Simulation summary

r2SCAN meta-GGA predicts that orthorhombic Ta₂AuS₄ (Imm2, no. 44) has a mean Bader charge on gold atoms of 0.22 e, a mean Bader charge on tantalum atoms of 1.76 e and a mean Bader charge on sulfur atoms of -0.94 e.

r2SCAN meta-GGA gives monoclinic ScYLa₂S₄ (P2/m, no. 10) a mean Bader charge on lanthanum atoms of 1.45 e, a mean Bader charge on yttrium atoms of 1.82 e, a mean Bader charge on scandium atoms of 1.69 e and a mean Bader charge on sulfur atoms of -1.60 e.

r2SCAN meta-GGA gives rhombohedral TiAgS₂ (R3̄m, no. 166) a mean Bader charge on silver atoms of 0.31 e, a mean Bader charge on titanium atoms of 1.75 e and a mean Bader charge on sulfur atoms of -1.03 e.

r2SCAN meta-GGA predicts that orthorhombic TaSr₅N₄F₂ (Amm2, no. 38) has a mean Bader charge on strontium atoms of 1.45 e, a mean Bader charge on tantalum atoms of 2.36 e and a mean Bader charge on nitrogen atoms of -1.86 e.

r2SCAN meta-GGA gives orthorhombic Pd₂Ca₃Sb₂ (Pbcm, no. 57) a mean Bader charge on calcium atoms of 1.38 e, a mean Bader charge on palladium atoms of -0.93 e and a mean Bader charge on antimony atoms of -1.14 e.

r2SCAN meta-GGA predicts that Ba2Fe2OS2F2 (I4/mmm) has a mean Bader charge on barium atoms of 1.60 e, a mean Bader charge on iron atoms of 1.20 e, a mean Bader charge on oxygen atoms of -1.35 e, a mean Bader charge on sulfur atoms of -1.28 e and a mean Bader charge on fluorine atoms of -0.85 e.

r2SCAN meta-GGA gives tetragonal FeMgAs (P4/nmm, no. 129) a mean Bader charge on magnesium atoms of 1.63 e, a mean Bader charge on iron atoms of 0.18 e and a mean Bader charge on arsenic atoms of -1.81 e.

r2SCAN meta-GGA gives tetragonal PtGd₂BaO₅ (P4/mbm, no. 127) a mean Bader charge on barium atoms of 1.55 e, a mean Bader charge on gadolinium atoms of 2.11 e, a mean Bader charge on platinum atoms of 0.70 e and a mean Bader charge on oxygen atoms of -1.29 e.

r²SCAN+rVV10 predicts that trigonal HfH₂P₂O₆ (P3̄, no. 147) has a mean Bader charge on hafnium atoms of 2.87 e, a mean Bader charge on hydrogen atoms of -0.57 e, a mean Bader charge on phosphorus atoms of 3.70 e and a mean Bader charge on oxygen atoms of -1.52 e.

r2SCAN meta-GGA gives tetragonal Sn₄ZnCu₃Ca₂ (P4̄m2, no. 115) a mean Bader charge on calcium atoms of 1.42 e, a mean Bader charge on copper atoms of -0.43 e, a mean Bader charge on zinc atoms of -0.05 e and a mean Bader charge on tin atoms of -0.37 e.

r2SCAN meta-GGA gives orthorhombic Pb₈O₁₄B₄ (Aea2, no. 41) a mean Bader charge on lead atoms of 1.35 e, a mean Bader charge on boron atoms of 2.39 e and a mean Bader charge on oxygen atoms of -1.45 e.

r2SCAN meta-GGA gives orthorhombic PbNa₂TeO₆ (Pnn2, no. 34) a mean Bader charge on sodium atoms of 0.88 e, a mean Bader charge on lead atoms of 2.16 e, a mean Bader charge on tellurium atoms of 3.39 e and a mean Bader charge on oxygen atoms of -1.22 e.